Computed values

formula	space group	case	theory	result
La2PtPd	R-3m, #166	-	PBEsol	elastic modulus C13 64.97 GPa; elastic modulus C33 95.05 GPa; elastic modulus C44 36.56 GPa; Poisson's ratio (Voigt–Reuss–Hill average) 0.353; polycrystalline longitudinal sound velocity 3.428 km s⁻¹; transverse elastic wave velocity in the polycrystal 1.634 km s⁻¹
Ti2NbGe2	P4/mbm, #127	neutral titanium vacancy defect (VTi), supercell size: 40 atoms, reference: pure elements	MACE-MPA-0 (machine-learned potential)	E_f 2.8 eV